## SrMgCuSi2 (I-4m2)
DFT-r2SCAN results
resistivity times mean free path along worst axis: 22.8 ×10⁻¹⁶ Ω m²

## Bi3 Sb1 Te4 Y8 (R-3m)
r²SCAN+rVV10 results
volume: 29.9 Å³/atom